Computed values

- RbTe [P-62m], at 0.5 GPa: DFT (PBEsol) (remark: doubtful: the gap is so narrow that the bands may be inverted) hole effective mass (harmonic mean over directions) 1.143 m_0